Calculated properties

r²SCAN run on Al4PAs2Sb [Pmm2], +3% biaxial strain in the (001) plane finished: V/N = 24.4 A^3/atom